Computed values

formula  system  functional  remark  q_Bader of the reacting Ru atom at the transition state [e]  q_Bader of the reacting Si atom at the transition state [e]  q_Bader of the reacting N atom at the transition state [e]
clean (0001) surface of ruthenium  reaction SiMe2(tBu)(NMe2) → SiMe2(tBu)* + NMe2* (SiMe2(tBu)(NMe2) = (tert-butyl)(dimethylamino)dimethylsilane), 1.01 nm² supercell  r²SCAN+rVV10  crowded by its periodic images  0.17  2.38  -1.23